Relaxed structures from a DFT study of these cases:
- an O vacancy with added 2 H near the interface of Al2O3 on In0.5Ga0.5As(110)
- an O vacancy near the interface of Al2O3 on In0.5Ga0.5As(110)

They can include metastable forms and reference structures, such as a clean host or a free molecule. Learned potentials proposed many of the starting structures, and made any amorphous part.

A periodic cell (Al60As54Ga30H6In24O89, charge +3, net moment 1 μB), relaxed in r2SCAN:
263
Lattice="11.849 0 0 0 12.4576 0 0.4713 -0.3127 30.4117" pbc="T T T"
As 1.625 4.054 0.184
As 1.627 8.154 0.249
As 7.372 8.212 0.188
As 7.811 4.064 0.413
As 1.593 12.354 0.359
Ga 3.085 6.087 0.51
Ga 9.089 1.836 0.63
Ga 8.894 6.38 0.654
Ga 8.941 9.992 0.735
Ga 2.722 10.23 0.831
As 7.728 12.233 0.81
Ga 2.699 2.01 0.921
H 8.511 12.261 2.108
In 0.203 4.097 2.387
In 6.107 4.123 2.476
In 0.241 8.181 2.465
In 6.064 8.176 2.469
In 0.156 12.315 2.545
As 10.47 1.996 2.641
As 4.438 2.088 2.644
As 4.425 6.142 2.605
As 10.407 6.164 2.584
As 4.402 10.223 2.624
As 10.422 10.215 2.681
In 5.833 12.367 2.703
Ga 8.977 2.005 4.645
As 1.675 4.114 4.605
As 7.631 4.102 4.623
Ga 9.009 6.171 4.65
As 1.718 8.216 4.649
As 7.606 8.236 4.619
Ga 3.053 2.046 4.717
Ga 3.107 6.143 4.675
Ga 3.057 10.293 4.699
Ga 8.97 10.3 4.69
As 1.718 12.394 4.669
As 7.579 12.396 4.695
In 11.944 -0.025 6.718
As 10.333 2.051 6.724
In 6.035 4.124 6.713
In 11.938 4.124 6.687
As 10.336 6.204 6.744
In 6.034 8.26 6.721
In 11.933 8.275 6.693
As 4.437 10.349 6.746
In 6.019 -0.02 6.8
As 4.418 2.063 6.787
As 4.426 6.197 6.76
As 10.334 10.364 6.757
As 1.673 0.002 8.816
Ga 3.03 2.084 8.842
Ga 8.981 2.075 8.801
As 1.658 4.158 8.803
As 7.616 4.151 8.813
Ga 3.029 6.228 8.793
Ga 8.983 6.221 8.825
As 1.659 8.309 8.794
As 7.622 8.302 8.822
Ga 3.036 10.372 8.771
Ga 8.974 10.383 8.828
As 7.615 0.009 8.878
As 4.417 6.256 10.841
As 4.45 10.403 10.795
In 6 0.045 10.947
In 11.915 0.023 10.882
As 4.403 2.112 10.922
As 10.318 2.112 10.889
In 6.012 4.181 10.883
In 11.936 4.174 10.902
As 10.328 6.253 10.927
In 6.026 8.313 10.9
In 11.914 8.346 10.876
As 10.293 10.412 10.927
Ga 3.126 10.42 12.836
As 1.728 0.015 12.937
Ga 8.914 2.146 12.929
Ga 3.07 6.295 12.884
As 1.718 8.373 12.921
Ga 3.075 2.105 13.01
As 1.737 4.203 12.965
As 7.543 4.229 13.021
Ga 8.938 6.291 12.988
Ga 8.867 10.44 12.964
As 7.544 0.09 13.075
As 7.538 8.334 13.055
In 11.783 -0.018 14.819
As 10.412 2.171 14.893
In 11.917 8.48 14.939
As 4.571 10.524 14.866
In 11.963 4.24 14.991
As 4.269 6.332 15.04
As 10.394 6.333 15.026
As 10.2 10.412 15.019
In 5.861 4.239 15.069
As 4.393 2.094 15.175
In 5.994 8.329 15.212
In 6.269 0.115 15.406
Ga 2.898 10.413 16.589
Ga 2.511 6.531 16.774
As 1.588 0.106 16.94
As 7.795 4.149 16.9
Ga 9.265 2.151 17.04
Ga 2.743 2.277 17.009
Ga 9.011 6.275 17.055
As 1.323 8.638 17.23
As 1.312 4.354 17.338
As 7.628 8.311 17.339
Ga 9.264 10.318 17.331
As 7.883 0.135 17.577
H 4.021 10.898 17.753
H 7.163 4.091 18.264
O 3.536 6.64 18.356
H 9.938 0.204 18.549
O 10.421 2.808 18.515
Al 3.739 -0.19 18.748
O 3.618 1.603 18.697
O 9.934 5.746 18.872
Al 0.507 -0.006 19.039
Al 11.132 4.426 19.004
O 5.113 4.15 19.133
O 10.637 0.349 19.212
Al 10.86 9.782 19.346
Al 3.885 5.32 19.433
O 5.389 12.1 19.355
O 5.105 9.04 19.454
Al 3.852 7.86 19.596
Al 6.955 8.663 19.726
O 0.545 10.805 19.657
Al 4.172 2.737 19.945
Al 10.863 1.96 20.112
O 8.78 8.042 20.059
O 3.253 11.135 20.131
O 0.824 1.338 20.204
O 2.888 4.066 20.189
O 7.074 10.361 20.243
Al 9.013 6.282 20.29
Al 5.131 10.598 20.327
Al 6.345 0.638 20.434
O 6.041 2.347 20.404
Al 6.368 4.086 20.408
O 2.352 8.365 20.403
O 7.409 5.533 20.511
O 0.86 5.738 20.488
O 4.558 6.549 20.535
Al 1.907 10.091 20.526
O 11.469 8.566 20.617
O 10.908 3.724 20.687
H 9.115 8.507 20.839
O 9.972 10.52 20.808
Al 0.901 7.393 20.979
O 7.981 0.402 21.086
Al 8.365 11.116 21.159
O 3.607 2.001 21.517
Al 1.784 4.602 21.471
O 6.702 8.007 21.463
Al 1.878 1.698 21.604
Al 5.957 6.386 21.63
O 10.342 1.299 21.721
O 5.374 0.249 21.876
O 5.541 4.556 21.897
O 9.889 6.081 21.861
Al 11.196 9.929 22.007
O 5.03 10.133 22.079
Al 10.256 4.323 22.216
O 1.21 10.004 22.154
Al 8.545 1.51 22.384
O 1.208 3.14 22.361
O 8.811 3.349 22.605
Al 6.537 9.318 22.666
O 7.876 10.511 22.731
O 1.372 0.462 22.799
Al 5 1.857 22.801
O 2.705 5.35 22.782
O 0.659 7.135 22.785
Al 11.37 0.465 22.912
Al 10.725 7.163 23.088
Al 4.751 11.574 23.105
O 6.803 2.042 23.214
O 5.228 6.587 23.205
O 10.453 8.874 23.22
O 10.997 11.272 23.279
Al 4.463 4.967 23.391
O 11.29 4.474 23.628
Al 1.943 9.597 23.704
O 8.949 0.508 23.85
O 2.926 8.15 23.9
O 4.141 0.672 23.993
O 4.454 3.273 23.956
Al 7.611 3.414 24.018
Al 2.045 6.557 23.96
Al 0.621 3.035 24.149
O 3.164 10.879 24.078
O 11.322 1.636 24.232
O 6.128 11.59 24.187
Al 2.36 0.481 24.325
O 6.145 8.708 24.261
Al 7.896 11.523 24.326
Al 4.57 7.622 24.453
Al 10.685 10.073 24.638
O 6.748 4.687 24.719
O 10.152 6.672 24.66
O 2.138 2.186 24.799
O 0.687 9.702 24.918
O 3.679 5.953 24.954
Al 9.79 1.492 25.087
O 8.862 10.259 25.095
O 8.81 2.951 25.303
Al 11.29 5.3 25.259
O 0.958 6.35 25.416
Al 3.743 2.691 25.464
Al 5.689 0.17 25.554
O 12.148 3.778 25.764
Al 3.222 10.905 25.913
O 2.095 -0.197 25.959
O 7.448 0.115 25.971
Al 6.565 8.448 25.971
O 7.54 6.942 26.095
Al 9.295 6.961 26.2
O 4.832 8.114 26.197
O 4.929 1.613 26.325
Al 6.821 5.275 26.351
O 10.777 10.217 26.449
O 4.829 11.262 26.386
O 3.039 3.877 26.665
Al 3.81 5.521 26.686
O 10.093 1.392 26.786
O 10.245 5.575 26.766
O 2.495 9.609 26.832
Al 0.642 9.844 26.795
Al 8.983 10.01 26.883
O 7.106 9.736 27.047
Al 8.954 2.99 27.124
Al 1.355 3.591 27.169
O 5.382 5.392 27.213
Al 1.196 6.728 27.172
O 9.442 8.279 27.356
O 7.742 4.261 27.49
O 2.906 6.864 27.477
O 12.158 8.18 27.622
Al 3.717 8.472 27.565
Al 7.83 0.219 27.702
Al 1.753 0.285 27.719
O 0.936 1.923 27.745
Al 5.7 10.602 27.831
O 0.765 5.15 27.933
O 0.526 11.42 27.932
O 9.063 11.43 28.006
Al 4.89 1.169 28.151
Al 11.081 1.796 28.192
O 7.973 1.895 28.16
O 6.186 -0.204 28.34
O 3.34 0.48 28.298
O 10.373 3.423 28.293
Al 10.878 5.111 28.358
O 4.659 9.475 28.606
Al 10.68 8.169 28.669
Al 6.941 3.257 28.83
Al 10.743 11.423 28.765
O 5.401 2.552 29.012
O 10.538 6.503 29.377
O 10.702 0.661 29.461
O 10.599 9.76 29.497
H 4.622 5.813 29.778

A periodic cell (Al60As54Ga30H6In24O89, charge +2), relaxed in r2SCAN:
263
Lattice="11.849 0 0 0 12.4576 0 0.4713 -0.3127 30.4117" pbc="T T T"
As 1.601 4.079 0.172
As 1.571 8.192 0.21
As 7.359 8.229 0.187
As 1.562 12.385 0.346
As 7.794 4.085 0.428
Ga 3.04 6.153 0.51
Ga 9.062 1.865 0.663
Ga 8.879 6.401 0.671
Ga 8.928 10.004 0.751
Ga 2.683 10.258 0.838
As 7.709 12.251 0.811
Ga 2.669 2.041 0.929
H 8.494 12.269 2.106
In 0.184 4.109 2.386
In 6.072 4.141 2.494
In 0.228 8.193 2.463
In 6.037 8.189 2.472
In 0.132 12.328 2.543
As 4.413 2.093 2.643
As 4.401 6.15 2.593
As 10.395 6.172 2.589
As 4.377 10.23 2.612
As 10.456 2.006 2.655
As 10.41 10.219 2.687
In 5.806 12.378 2.708
As 1.666 4.12 4.599
As 7.619 4.105 4.625
As 1.707 8.219 4.64
As 7.594 8.238 4.611
Ga 8.956 2.018 4.659
Ga 3.03 2.054 4.72
Ga 3.094 6.158 4.676
Ga 8.99 6.183 4.657
Ga 3.042 10.303 4.698
Ga 8.95 10.31 4.695
As 1.704 12.395 4.658
As 7.563 12.399 4.691
In 11.93 -0.034 6.709
As 10.328 2.036 6.727
In 6.022 4.118 6.717
In 11.925 4.117 6.68
As 10.331 6.19 6.745
In 6.021 8.253 6.714
In 11.92 8.268 6.684
As 4.43 10.336 6.737
In 6.006 -0.028 6.799
As 4.409 2.05 6.784
As 4.419 6.184 6.757
As 10.326 10.35 6.757
As 1.671 -0.013 8.803
Ga 3.023 2.075 8.836
Ga 8.973 2.067 8.8
As 1.655 4.143 8.795
As 7.613 4.137 8.815
Ga 3.023 6.219 8.788
Ga 8.977 6.213 8.821
As 1.656 8.296 8.784
As 7.621 8.286 8.811
Ga 3.031 10.363 8.761
Ga 8.968 10.373 8.829
As 7.611 -0.005 8.874
As 4.415 6.234 10.84
As 4.452 10.381 10.783
In 6.001 0.027 10.945
In 11.909 0.005 10.864
As 4.402 2.09 10.921
As 10.316 2.092 10.89
In 6.01 4.162 10.885
In 11.93 4.154 10.887
As 10.331 6.235 10.925
In 6.025 8.293 10.883
In 11.914 8.33 10.865
As 10.291 10.392 10.935
Ga 3.124 10.401 12.815
As 1.728 -0.008 12.921
Ga 8.918 2.126 12.931
Ga 3.059 6.26 12.874
As 1.72 8.348 12.917
Ga 3.076 2.086 13.004
As 1.727 4.173 12.958
As 7.553 4.214 13.027
Ga 8.947 6.278 12.983
As 7.54 8.314 13.04
Ga 8.864 10.426 12.975
As 7.543 0.077 13.083
In 11.78 -0.046 14.795
As 4.612 10.537 14.816
As 10.417 2.141 14.903
In 11.907 8.46 14.922
In 11.96 4.218 14.988
As 4.264 6.294 15.028
As 10.387 6.309 15.043
As 10.194 10.385 15.049
In 5.893 4.215 15.088
As 4.414 2.078 15.168
In 5.966 8.303 15.166
In 6.309 0.105 15.44
Ga 2.962 10.439 16.534
Ga 2.536 6.52 16.775
As 1.628 0.139 16.888
As 7.834 4.053 16.929
Ga 2.78 2.306 16.998
Ga 9.321 2.022 17.078
Ga 8.965 6.231 17.052
As 1.397 8.678 17.174
As 1.31 4.362 17.341
As 7.531 8.241 17.307
Ga 9.193 10.264 17.335
As 7.916 0.07 17.6
H 4.043 10.914 17.753
H 7.208 4.02 18.302
O 3.535 6.638 18.37
O 10.49 2.733 18.525
O 3.646 1.605 18.704
H 0.682 10.154 18.73
Al 3.793 -0.181 18.752
O 9.926 5.726 18.899
Al 0.557 0.051 18.972
Al 11.11 4.394 19
O 5.115 4.16 19.139
O 10.669 0.294 19.226
Al 3.882 5.32 19.449
O 5.437 12.101 19.359
O 5.122 9.034 19.476
Al 10.11 9.203 19.539
O 0.74 10.785 19.517
Al 3.868 7.859 19.601
Al 7.006 8.629 19.744
H 10.273 12.004 19.707
Al 4.191 2.743 19.952
O 8.8 8.071 19.986
Al 10.895 1.931 20.133
O 0.881 1.335 20.198
O 2.891 4.061 20.201
O 3.326 11.157 20.169
Al 9.004 6.351 20.302
O 7.089 10.342 20.259
Al 5.183 10.594 20.335
Al 6.371 0.653 20.438
O 6.069 2.359 20.399
Al 6.383 4.102 20.402
O 2.359 8.371 20.415
O 7.409 5.555 20.528
O 0.879 5.754 20.507
O 4.554 6.548 20.552
O 11.42 8.545 20.648
Al 2.016 10.1 20.581
O 10.924 3.704 20.692
O 9.954 10.58 20.787
Al 0.896 7.403 20.995
O 7.997 0.393 21.11
Al 8.327 11.101 21.222
O 3.634 2.011 21.527
Al 1.788 4.605 21.479
O 6.724 7.99 21.475
Al 1.909 1.705 21.614
Al 5.964 6.381 21.638
O 10.361 1.274 21.727
O 5.401 0.259 21.881
O 5.541 4.553 21.898
O 9.893 6.085 21.864
Al 11.181 9.932 21.983
O 1.203 10.033 22.136
O 5.054 10.135 22.093
Al 10.268 4.335 22.209
Al 8.556 1.511 22.403
O 1.219 3.139 22.366
O 8.835 3.344 22.61
Al 6.547 9.291 22.682
O 1.387 0.465 22.804
Al 5.017 1.866 22.815
O 2.701 5.353 22.793
O 0.657 7.162 22.797
O 7.865 10.501 22.777
Al 11.391 0.469 22.931
Al 10.709 7.186 23.079
Al 4.768 11.584 23.109
O 6.82 2.053 23.221
O 5.226 6.59 23.211
O 10.455 8.897 23.222
O 10.997 11.278 23.259
Al 4.459 4.973 23.393
O 11.3 4.479 23.628
Al 1.94 9.61 23.705
O 8.959 0.51 23.868
O 2.927 8.163 23.893
O 4.144 0.68 23.985
O 4.467 3.284 23.971
Al 7.634 3.425 24.023
Al 2.043 6.569 23.967
O 3.166 10.888 24.078
O 11.334 1.642 24.243
Al 0.63 3.046 24.159
O 6.132 11.612 24.204
Al 2.372 0.489 24.336
O 6.143 8.704 24.279
Al 7.895 11.534 24.361
Al 4.569 7.625 24.465
Al 10.684 10.083 24.634
O 6.778 4.706 24.714
O 10.155 6.686 24.658
O 2.148 2.195 24.799
O 0.69 9.723 24.912
O 3.674 5.966 24.959
Al 9.803 1.498 25.102
O 8.863 10.266 25.107
O 8.824 2.958 25.309
Al 11.294 5.312 25.26
O 0.958 6.364 25.419
Al 3.747 2.705 25.477
Al 5.696 0.176 25.579
O 12.158 3.79 25.769
Al 3.223 10.912 25.921
O 2.098 -0.188 25.967
O 7.456 0.122 25.987
Al 6.562 8.451 25.993
O 7.546 6.953 26.106
Al 9.303 6.975 26.206
O 4.827 8.12 26.21
O 4.933 1.622 26.328
Al 6.833 5.283 26.351
O 10.78 10.225 26.438
O 4.832 11.265 26.391
O 3.037 3.887 26.673
Al 3.808 5.531 26.693
O 10.1 1.401 26.798
O 10.246 5.582 26.764
O 2.493 9.615 26.832
Al 0.639 9.857 26.798
Al 8.993 10.018 26.894
Al 8.962 2.999 27.134
O 7.108 9.747 27.056
Al 1.353 3.602 27.19
O 5.385 5.394 27.196
Al 1.193 6.742 27.179
O 9.448 8.29 27.364
O 7.749 4.27 27.492
O 2.904 6.872 27.48
O 12.151 8.194 27.611
Al 3.711 8.482 27.582
Al 7.841 0.229 27.721
Al 1.753 0.286 27.746
O 0.938 1.927 27.749
Al 5.703 10.611 27.843
O 0.76 5.167 27.933
O 0.521 11.423 27.93
O 9.073 11.438 28.012
Al 4.896 1.183 28.162
Al 11.086 1.805 28.211
O 7.977 1.907 28.167
O 6.189 -0.192 28.341
O 3.352 0.483 28.289
O 10.379 3.435 28.295
Al 10.875 5.125 28.366
O 4.66 9.486 28.61
Al 10.686 8.181 28.684
Al 6.948 3.274 28.842
Al 10.748 11.436 28.793
O 5.404 2.573 29.003
O 10.533 6.516 29.378
O 10.7 0.67 29.472
O 10.598 9.772 29.505
H 4.582 5.853 29.776

A periodic cell (Al60As54Ga30H6In24O89, charge +2), relaxed in r2SCAN:
263
Lattice="11.849 0 0 0 12.4576 0 0.4713 -0.3127 30.4117" pbc="T T T"
As 1.583 4.082 0.176
As 1.555 8.199 0.214
As 7.356 8.236 0.183
As 1.548 12.389 0.347
As 7.786 4.097 0.428
Ga 3.022 6.156 0.512
Ga 9.052 1.878 0.665
Ga 8.873 6.41 0.677
Ga 8.921 10.014 0.751
Ga 2.668 10.264 0.845
As 7.701 12.261 0.805
Ga 2.652 2.045 0.932
H 8.483 12.279 2.102
In 0.169 4.116 2.393
In 6.057 4.149 2.494
In 0.214 8.202 2.468
In 6.025 8.196 2.467
In 0.116 12.336 2.544
As 4.398 2.1 2.64
As 4.386 6.158 2.591
As 10.383 6.18 2.596
As 4.364 10.236 2.613
As 10.442 2.014 2.658
As 10.396 10.227 2.69
In 5.794 12.385 2.703
As 1.652 4.128 4.601
As 7.601 4.112 4.625
As 1.692 8.227 4.642
As 7.575 8.245 4.61
Ga 8.938 2.026 4.66
Ga 3.014 2.061 4.719
Ga 3.08 6.167 4.676
Ga 8.972 6.191 4.66
Ga 3.027 10.312 4.699
Ga 8.932 10.317 4.696
As 1.688 12.403 4.657
As 7.546 12.406 4.688
In 11.912 -0.027 6.709
As 10.31 2.044 6.727
In 6.003 4.125 6.717
In 11.907 4.125 6.681
As 10.312 6.198 6.744
In 6.001 8.261 6.714
In 11.902 8.275 6.686
As 4.41 10.344 6.739
In 5.986 -0.02 6.795
As 4.389 2.057 6.782
As 4.4 6.191 6.758
As 10.308 10.357 6.754
As 1.649 -0.006 8.804
Ga 3.001 2.083 8.835
Ga 8.952 2.074 8.799
As 7.592 4.145 8.813
As 1.634 4.152 8.796
Ga 3.002 6.227 8.79
Ga 8.954 6.221 8.818
As 1.635 8.303 8.786
As 7.599 8.294 8.81
Ga 3.01 10.371 8.763
Ga 8.946 10.381 8.824
As 7.59 0.003 8.869
As 4.392 6.241 10.843
As 4.431 10.387 10.783
In 5.977 0.035 10.938
In 11.886 0.012 10.866
As 4.38 2.1 10.915
As 10.293 2.099 10.888
In 5.99 4.169 10.886
In 11.905 4.161 10.887
As 10.305 6.241 10.92
In 6.004 8.3 10.886
In 11.887 8.337 10.865
As 10.267 10.4 10.927
Ga 3.101 10.409 12.815
As 1.708 0 12.915
Ga 8.899 2.127 12.932
Ga 3.027 6.269 12.872
As 1.692 8.359 12.916
Ga 3.049 2.095 12.996
As 1.698 4.18 12.958
As 7.526 4.214 13.031
Ga 8.918 6.279 12.976
As 7.519 8.321 13.044
Ga 8.836 10.44 12.961
As 7.513 0.086 13.076
In 11.801 -0.026 14.825
As 4.582 10.54 14.815
As 10.399 2.136 14.903
In 11.881 8.466 14.925
In 11.94 4.214 14.998
As 4.231 6.297 15.026
As 10.373 6.312 15.024
As 10.188 10.412 15.016
In 5.854 4.218 15.094
As 4.361 2.086 15.163
In 5.931 8.308 15.165
In 6.256 0.126 15.422
Ga 2.94 10.462 16.54
Ga 2.514 6.505 16.783
As 7.809 4.052 16.9
As 1.582 0.096 16.957
Ga 2.73 2.266 17.01
Ga 8.939 6.23 17.012
Ga 9.305 1.993 17.076
As 1.39 8.67 17.165
Ga 9.113 10.371 17.245
As 7.527 8.254 17.293
As 1.287 4.349 17.358
As 7.849 0.098 17.579
H 4.03 10.901 17.773
H 7.205 4.039 18.285
O 3.533 6.644 18.371
O 10.369 2.775 18.492
O 3.651 1.606 18.692
H 0.742 10.057 18.712
Al 3.775 -0.177 18.761
O 9.915 5.731 18.875
Al 0.37 -0.042 19.01
Al 11.046 4.356 18.955
O 5.122 4.166 19.137
O 10.58 0.316 19.193
Al 3.884 5.321 19.449
Al 10.042 9.38 19.389
O 5.432 12.111 19.363
O 5.159 9.051 19.473
O 0.708 10.672 19.526
Al 3.913 7.87 19.578
Al 7.044 8.654 19.729
Al 4.195 2.732 19.946
O 8.886 8.09 19.949
Al 10.827 1.84 20.057
O 0.875 1.251 20.212
O 2.92 4.048 20.209
O 7.139 10.365 20.246
O 3.337 11.175 20.195
Al 8.977 6.344 20.253
Al 5.211 10.608 20.335
Al 6.379 0.66 20.435
O 6.059 2.364 20.405
Al 6.383 4.104 20.398
O 2.423 8.401 20.437
O 7.407 5.564 20.511
O 4.574 6.557 20.543
O 0.987 5.761 20.57
O 11.448 8.372 20.587
Al 2.034 10.125 20.587
O 10.935 3.691 20.65
H 10.75 7.715 20.751
O 9.987 10.483 20.828
O 8.004 0.43 21.106
Al 1.089 7.371 21.087
Al 8.395 11.155 21.183
O 3.631 1.99 21.523
Al 1.843 4.566 21.51
O 6.781 7.999 21.459
Al 1.899 1.666 21.59
Al 5.982 6.398 21.628
O 10.352 1.32 21.751
O 9.955 6.138 21.814
O 5.418 0.256 21.884
O 5.576 4.571 21.908
O 1.169 9.975 22.121
Al 11.166 10.004 22.054
O 5.096 10.132 22.087
Al 10.308 4.337 22.168
Al 8.572 1.544 22.395
O 1.235 3.113 22.371
O 8.842 3.398 22.605
Al 6.607 9.315 22.667
O 1.387 0.45 22.82
Al 5.024 1.86 22.807
O 2.739 5.334 22.828
O 0.706 7.178 22.845
O 7.912 10.545 22.751
Al 11.389 0.504 22.926
Al 10.758 7.162 23.133
Al 4.788 11.577 23.106
O 6.832 2.075 23.211
O 5.245 6.612 23.199
O 10.493 8.882 23.227
O 10.997 11.307 23.3
Al 4.523 4.974 23.417
O 11.325 4.516 23.61
Al 1.941 9.59 23.71
O 8.964 0.541 23.871
O 2.95 8.157 23.896
O 4.157 0.667 23.99
O 4.48 3.275 23.967
Al 7.636 3.453 24.013
Al 2.097 6.546 24.013
O 3.174 10.866 24.062
Al 0.651 3.05 24.153
O 6.151 11.606 24.202
Al 2.38 0.497 24.336
O 11.345 1.663 24.251
O 6.192 8.714 24.263
Al 7.917 11.553 24.349
Al 4.604 7.647 24.454
O 6.738 4.71 24.715
O 10.162 6.681 24.685
Al 10.693 10.087 24.663
O 2.162 2.198 24.81
O 0.693 9.721 24.917
O 3.719 5.975 24.976
Al 9.808 1.529 25.097
O 8.878 10.275 25.108
O 8.831 2.992 25.306
Al 11.31 5.307 25.275
O 0.98 6.359 25.438
Al 3.762 2.706 25.477
Al 5.705 0.178 25.571
O 12.172 3.792 25.765
Al 3.235 10.909 25.907
O 2.11 -0.194 25.961
O 7.465 0.13 25.983
Al 6.589 8.465 25.983
O 7.559 6.954 26.105
Al 9.313 6.969 26.237
O 4.852 8.144 26.195
O 4.944 1.623 26.326
Al 6.834 5.291 26.355
O 4.841 11.266 26.385
O 10.79 10.218 26.456
O 3.053 3.893 26.673
Al 3.828 5.533 26.712
O 10.102 1.423 26.795
O 10.266 5.58 26.782
O 2.506 9.614 26.825
Al 0.654 9.857 26.811
Al 9.001 10.024 26.902
Al 8.972 3.013 27.136
O 7.124 9.755 27.056
Al 1.368 3.6 27.188
O 5.403 5.413 27.226
Al 1.211 6.745 27.2
O 9.456 8.293 27.379
O 7.759 4.283 27.489
O 2.924 6.882 27.482
O 12.163 8.195 27.619
Al 3.733 8.489 27.573
Al 7.851 0.24 27.716
Al 1.765 0.287 27.741
O 0.946 1.927 27.742
Al 5.715 10.618 27.838
O 0.778 5.164 27.94
O 0.533 11.423 27.93
O 9.084 11.45 28.009
Al 4.905 1.187 28.159
Al 11.093 1.81 28.211
O 7.981 1.919 28.162
O 6.199 -0.185 28.337
O 3.361 0.486 28.288
O 10.389 3.439 28.306
Al 10.895 5.125 28.387
O 4.676 9.491 28.605
Al 10.7 8.187 28.698
Al 6.951 3.285 28.838
Al 10.758 11.443 28.797
O 5.407 2.583 28.994
O 10.546 6.52 29.388
O 10.707 0.675 29.468
O 10.604 9.78 29.509
H 4.558 5.854 29.773
